* paraguanajuatite (Bi2Se3), uniaxially strained by +2.4% along [11-20]: sX-LDA calculated smallest direct gap 0.549 eV; vs lab value: unstrained Bi2Se3 (tetradymite, R-3m): band gap = 0.27 eV (298 K)